Simulation summary

| formula | case | method | remark | bond cleavage energy at 0 K [eV] |
|---|---|---|---|---|
| vapor-phase Co(NH2) splitting into one cobalt atom and NH2 | - | B2GP-PLYP-D3(BJ)//ωB97X-D3(BJ) | not checked against measurements | 2.30 |
| Pt(CO)2 + NH3 dissociation channel of the isolated Pt(CO)2(NH3) molecule | - | r²SCAN-D4//ωB97X-D3(BJ) | not checked against measurements | 0.59 |
| gas-phase dissociation MoF5(NHtBu) → MoF4(NHtBu) + F | - | PBE0-D3(BJ)//ωB97X-D3(BJ) | not checked against measurements | 3.13 |
| gas-phase dissociation SnCl3(acac) → SnCl2(acac) + Cl | acac: acetylacetonato | B2GP-PLYP-D3(BJ)//ωB97X-D3(BJ) | not checked against measurements | 3.45 |
| the gas-phase dissociation GaH(OH) → GaH + OH | - | CCSD(T)//ωB97X-D3(BJ) | not checked against measurements | 2.92 |
| the gas-phase dissociation HfF(NH2) → HfF + NH2 | - | PBE0-D3(BJ)//ωB97X-D3(BJ) | not checked against measurements; the spin-orbit correction may lower a closed shell slightly too much | 4.32 |
| gas-phase dissociation IrCp(CNMe) → IrCp + CNMe | CNMe: methyl isocyanide | PBE0-D3(BJ)//ωB97X-D3(BJ) | not checked against measurements; a ground state's spin is unsure | 3.10 |
| gas-phase dissociation GeH2(tBu) → GeH2 + tBu | - | r²SCAN-D4//ωB97X-D3(BJ) | not checked against measurements | 1.77 |
| gas-phase dissociation Nb(NMe2) → Nb + NMe2 | - | PBE0-D3(BJ)//ωB97X-D3(BJ) | not checked against measurements | 3.37 |
| reaction MoOBr3(g) → MoOBr2(g) + Br(g) | - | B2GP-PLYP-D3(BJ)//ωB97X-D3(BJ) | not checked against measurements | 2.97 |
| gas-phase dissociation SiMe(OMe)3 → Si(OMe)3 + CH3 | - | ωB97M-V//ωB97X-D3(BJ) | not checked against measurements | 4.23 |
| the gas-phase dissociation pyrimidine → C4H3N2 (SMILES [c]1cncnc1) + H | - | B2GP-PLYP-D3(BJ)//ωB97X-D3(BJ) | not checked against measurements | 4.85 |
| homolytic cleavage of the Os–Cl bond in gaseous OsCl | - | CCSD(T)//ωB97X-D3(BJ) | not checked against measurements; includes a large, rough spin-orbit shift | 3.38 |
| gas-phase dissociation butyrolactone → C4H5O2 (SMILES O=C1[CH]CCO1) + H | parent molecule: γ-butyrolactone | CCSD(T)//ωB97X-D3(BJ) | not checked against measurements | 4.05 |
| gas-phase dissociation BuPO3H2 → nBu + PO(OH)2 | parent molecule: butylphosphonic acid | CCSD(T)//ωB97X-D3(BJ) | not checked against measurements | 3.96 |
| gas-phase dissociation Ru(CO)3(NCMe) → Ru(CO)2(NCMe) + CO | NCMe: acetonitrile | B2GP-PLYP-D3(BJ)//ωB97X-D3(BJ) | not checked against measurements | 1.75 |
| reaction MgH(NH2)(g) → Mg(NH2)(g) + H(g) | - | ωB97M-V//ωB97X-D3(BJ) | not checked against measurements | 3.10 |
| gas-phase dissociation ZnH(iPr) → Zn(iPr) + H | - | r²SCAN-D4//ωB97X-D3(BJ) | not checked against measurements | 3.14 |
| the gas-phase dissociation MoOI2 → MoI2 + O | - | CCSD(T)//ωB97X-D3(BJ) | not checked against measurements; some of this molecule's thresholds have a large triples correction | 6.73 |
| the gas-phase dissociation POBr2 → POBr + Br | - | B2GP-PLYP-D3(BJ)//ωB97X-D3(BJ) | not checked against measurements | 1.06 |
| the gas-phase dissociation SeH(NEtMe) → SeH + NEtMe | - | ωB97M-V//ωB97X-D3(BJ) | not checked against measurements | 1.95 |
| TaO + NH2 dissociation channel of the isolated TaO(NH2) molecule | - | PBE0-D3(BJ)//ωB97X-D3(BJ) | not checked against measurements | 4.13 |
| the gas-phase dissociation EtC≡CEt → CH3CH2CCCH2 + CH3 | parent molecule: 3-hexyne | CCSD(T)//ωB97X-D3(BJ) | not checked against measurements | 3.30 |
| gas-phase dissociation AlMe(dmae) → AlMe + dmae | dmae: 2-dimethylaminoethoxo | ωB97M-V//ωB97X-D3(BJ) | not checked against measurements | 3.87 |